| Compound | Space group | Method | Remark | Result |
|---|---|---|---|---|
| rock-salt CaSe | - | r²SCAN+rVV10 | - | mean Bader basin volume (Ca) 13.8 Å³; mean Bader basin volume (Se) 37.8 Å³ |
| Pb$_5$Ge$_3$O$_{11}$ | #143 | DFT-r2SCAN | - | electron mass (in the ab plane) 4.5 m_e; electron mass (along c) 15 m_e |
| Pd$_3$Ni$_4$Co | #139 | DFT-r2SCAN | - | mean Bader basin volume (Co) 10.9 Å³; mean Bader basin volume (Ni) 10.9 Å³; mean Bader basin volume (Pd) 14.9 Å³ |
| Al$_4$Ga$_5$Ag | #12 | DFT-r2SCAN | metallic, and in good metals electrons carry most of the heat | bulk over shear modulus 3.11; longitudinal sound speed 4.20 km/s; transverse sound speed 1.99 km/s; mean sound speed 2.24 km/s; Debye temperature 254 K; minimum lattice thermal conductivity 0.66 W/(m K) |
| PtFe$_3$ | #225 | DFT-r2SCAN | - | nearest neighbours (Fe–Fe) 2.56 Å; nearest neighbours (Fe–Pt) 2.56 Å |
| Ti$_4$Pb$_2$O$_9$F$_2$ | #12 | DFT-r2SCAN | - | distance to the next valence band 0.22 eV |
| Ni$_6$Zr$_3$As$_5$ | #59 | DFT-r2SCAN | - | mean Bader basin volume (Zr) 14.0 Å³; mean Bader basin volume (Ni) 12.1 Å³; mean Bader basin volume (As) 17.7 Å³ |
| VZr$_2$Ge$_2$ | #127 | DFT-r2SCAN | - | resistivity times mean free path along worst axis 36.3 ×10⁻¹⁶ Ω m² |
| SnBaTeO$_6$ | #163 | DFT-r2SCAN | - | gap slope with pressure 52.7 meV/GPa; theoretical gap slope with log volume -4.55 eV; theoretical least direct gap slope with log volume -4.24 eV; hydrostatic bulk modulus 86.2 GPa |
| AgCsHBr$_3$ | #12 | r²SCAN+rVV10 shifted to the HSE06 gap | - | refractive index at 589 nm (along b) 1.84; refractive index at 589 nm (at 13° from a) 1.84; refractive index at 589 nm (at 13° from c) 1.90 |
| AgBr5 | P21/m | r²SCAN+rVV10 | - | hole mass (along b) 0.97 m_e; hole mass (along a) 1.0 m_e; hole mass (normal to the ab plane) 17 m_e |
| PuSr$_2$NaTe$_4$ | #10 | r²SCAN+rVV10 | - | net moment 0.0 μB per atom |
| C5H6N6S4 | P-1 | r²SCAN+rVV10 shifted to the HSE06 gap | - | refractive index at 589 nm (at 19° from b) 1.75; refractive index at 589 nm (at 36° from a) 2.05; refractive index at 589 nm (at 24° from c) 2.28 |
| Al$_2$MoO$_{10}$Te$_2$ | #62 | DFT-r2SCAN | - | energy of formation -2.1 eV per atom |
| Na2SiO2(OH)2·4H2O | P-1 | r²SCAN+rVV10 | - | volume 9 Å³ per atom |
| NbAgGa2 | P4/mmm | DFT-r2SCAN | - | reflectance (450 nm) 47 %; reflectance (550 nm) 45 %; reflectance (633 nm) 45 %; reflectance (650 nm) 46 % |